First-principles data

SCAN+rVV10 gives Pt substituting for Pd in 1T-PdSe2 in P-3m1 (1 in 9) a density of states within about 0.4 eV of the Fermi energy of 0.336 states/eV per atom.
SOGGA11 gives lanthanum on the strontium site in Sr-Pt-In compound SrPt2In2 in #11 (12.5% La) a density of states within about 0.4 eV of the Fermi energy of 0.486 states/eV per atom.
vdW-DF2 predicts that copper on the nickel site (next to 4 Fe, 4 Ni and 4 Pt) in Mn-Fe-Pt-Ni compound MnFe2Pt2Ni5 in #123 (10% Cu) has a density of states within about 0.4 eV of the Fermi energy of 1.285 states/eV per atom, a spin polarization near the Fermi level of -12.65 %, a M_tot per cell of 15.93 μ_B and a maximum local spin moment of 2.589 μ_B.
HISS predicts that a neutral niobium vacancy in NbNiSi (niobium nickel silicide) in #74 (36-atom cell) has a density of states within about 0.4 eV of the Fermi energy of 0.426 states/eV per atom.
r²SCAN gives bismuth on the lead site in Pb2CdS2Se in #139 (1 in 10) a density of states within about 0.4 eV of the Fermi energy of 0.170 states/eV per atom.
HSE predicts that strontium on the scandium site in Sc2IrO6 (scandium iridium oxide) in #136 (1 in 8) has a density of states within about 0.4 eV of the Fermi energy of 0.318 states/eV per atom.
r²SCAN predicts that Y4In2O (yttrium indium oxide) in #11 has a density of states within about 0.4 eV of the Fermi energy of 0.536 states/eV per atom.
r2SCAN+SOC gives Ga7Al7O12F2 in R-3 (far pair) a density of states within about 0.4 eV of the Fermi energy of 0.093 states/eV per atom.